DFT results

With DFT-PBEsol, we obtain for Ba2Ni2Al in Immm, #71 (on the lattice of Ca2Ni2Al) a N(E) within ~0.2 eV of EF of 0.677 states/eV per atom.
With PET-OMat-S (machine-learned potential), we obtain for Zn4Be3S6Se in R3m, #160 a lowest zone-centre optic mode frequency (negative when imaginary) of 42.65 cm⁻¹.
With DFT (LDA), we obtain for KNaMnH6 in P42/mmc, #131 an E_form of -0.10 eV per atom.
With PBEsol+DMFT, we obtain for Ni2Cu7Sn3 in Imm2, #44 a largest paramagnetic-state d-shell local moment at long times of 0.045 Bohr magnetons, a largest instantaneous d-shell magnetic moment of 0.927 Bohr magnetons and a QP mass enhancement of 1.108.
Calculations on Ti4Rh4Bi3As in P-43m, #215 with revTPSS yield a hole conductivity effective mass (directional harmonic mean) of 0.621 m₀ and a median energy of optical transitions of 2.543 eV.
With AM05, we obtain for CuPt3Au3In3 in P3m1, #156 (remark: doubtful: it includes the strain energy of another functional's geometry) an E_form of -0.13 eV per atom.
With vdW-DF3-opt1, we obtain for ordered HfPtSe2.5Te1.5 in Pm, #6 a N(E) within ~0.4 eV of EF of 0.274 states/eV per atom.
With DD-r²SCANH, we obtain for bismuth antimonate in Cmmm, #65 a calculated bandgap energy of 2.40 eV.
With PET-OMat-S (machine-learned potential), we obtain for Co2GaGe in Fm-3m (on the lattice of Co2AlGe) a bulk modulus of 177 GPa.
Calculations on CsCoC4O4 in I-4, #82 (-0.5% biaxial strain in the (001) plane) with DFT-HSE06 yield a calculated lowest direct bandgap of 5.206 eV.
With HSEsol, we obtain for La4Ni3PtO10 in P-1, #2 a magnetic moment per atom of 0.22 Bohr magnetons per atom.
Calculations on TaTiCo6 in I4mm, #107 with DFT-r2SCAN (remark: doubtful) yield a cell length a of 3.575 Å, a unit cell dimension c of 14.89 Å, a density ρ of 10.16 g/cm³ and a ⟨dNN⟩ of 2.511 Å.
With PET-MAD-S 1.6 (machine-learned potential), we obtain for K2BaCd2S4 in C2/m, #12 a bulk modulus of 23 GPa.
Calculations on La2ScAlO6 in C2/m, #12 with DFT-r2SCAN yield an average electron effective mass of 0.92 m₀.
With DFT-PBEsol, we obtain for ordered GaAs0.125P0.375Sb0.5 in C2, #5 a V/N of 24.3 Å3/atom.
With PET-OMat-S (machine-learned potential), we obtain for Pd3Si4 in C2/m, #12 a V/N of 15.9 Å3/atom.
With DFT-PBEsol, we obtain for ordered Ga2.5Al0.5NAs2 in Cm, #8 (+1.5% uniaxial strain along [001]) a V/N of 18.4 Å3/atom.
Calculations on ordered FeRu2In0.5Ga0.5 in P4/mmm, #123 with DFT-PBEsol yield a density ρ of 10.62 g/cm³, a ⟨dNN⟩ of 2.584 Å, a cell length a of 4.237 Å, a unit cell dimension c of 6.103 Å and an average nearest-neighbor distance at the 13-coordinate Ru site of 2.749 Å.
Calculations on PtZrSnSe6 in P312, #149 with DFT-HSE06 yield a calculated bandgap energy of 1.22 eV.
With DFT-r2SCAN, we obtain for Cr7Ge in Pm-3 (+2% biaxial strain in the (111) plane) a cell length a of 4.565 Å, a density ρ of 7.628 g/cm³, a d_max from Cr to its first coordination shell of 2.825 Å and an εzz (z normal to the (111) plane) of -2.027 %.
Calculations on ordered Y3Sc0.5In0.5N4 in P2/m, #10 with MACE-MPA-0 (machine-learned potential) yield a V/N of 14.2 Å3/atom.
Calculations on Lu6TeO12 in R-3, #148 (on the lattice of Bi6TeO12) with DFT-r2SCAN yield a hole conductivity effective mass (directional harmonic mean) of 3.628 m₀, a GH of 47.00 GPa, an isotropic Young's modulus in the Voigt–Reuss–Hill (VRH) scheme of 112.6 GPa, an elastic stiffness constant C11 of 94.16 GPa and an elastic stiffness constant C12 of 20.39 GPa.
Calculations on NbSe in P63/mmc with DFT-r2SCAN yield a N(E) within ~0.2 eV of EF of 0.743 states/eV per atom, a mean magnitude of the group velocity on the Fermi surface of 4.941 10⁵ m/s, a GH of 83.19 GPa, an isotropic Young's modulus in the Voigt–Reuss–Hill (VRH) scheme of 211.9 GPa, an elastic stiffness constant C11 of 211.1 GPa and an elastic stiffness constant C12 of 107.4 GPa.
Calculations on Fe3Co2Pt6Ni in Amm2, #38 (at 4.5 GPa) with DFT-PBEsol yield a d_max from Ni to its first coordination shell of 2.669 Å and a volumetric strain of -1.747 %.
With DFT-r2SCAN, we obtain for MnGaGe in P4/nmm (spins alternating (110) planes) a magnetic moment per atom of 0.00 Bohr magnetons per atom. Experiment gives MnGaGe (Cu2Sb type, P4/nmm) a saturation moment per atom of 0.553 μB.
With DFT (LDA), we obtain for CoAu2SnIn in P3m1, #156 (no spin) (remark: doubtful: it includes the strain energy of another functional's geometry) an energy difference ΔE relative to the calculation started from ferromagnetic (FM) order of -10.64 meV per Co atom.
With DFT-HSE06, we obtain for n = 2 Ruddlesden–Popper Ba3Hf2S7 an average electron effective mass of 0.27 m₀.
Calculations on Lu2Br5 in P21/m, #11 (-1.5% uniaxial strain along [010]) with r²SCAN+SOC (remark: doubtful: the average over energy may be far from the value at the Fermi level itself, and can even change the other way) yield a N(E) within ~0.4 eV of EF of 0.358 states/eV per atom.
With PET-OMAD-S (machine-learned potential), we obtain for ZrScGa4 in P6/mmm a GH of 51.33 GPa, an isotropic Young's modulus in the Voigt–Reuss–Hill (VRH) scheme of 130.5 GPa, an elastic stiffness constant C11 of 171.8 GPa, an elastic stiffness constant C12 of 72.60 GPa, an elastic stiffness constant C13 of 71.69 GPa and an elastic stiffness constant C33 of 106.7 GPa.
Calculations on Mn3Ir in P63/mmc (at 2 GPa) with PBEsol+SOC yield a calculated bandgap energy of 0.00 eV. Measurements on Mn3Ir (L12 (AuCu3 type), Pm-3m) at ambient pressure find a band gap of 0 eV (metallic, no gap).
With DFT (LDA), we obtain for In2SnC in P63/mmc a N(E) within ~0.2 eV of EF of 0.252 states/eV per atom.
With TASK, we obtain for Mg2YAsO6 in R3, #146 (remark: doubtful) a hole conductivity effective mass (directional harmonic mean) of 4.629 m₀.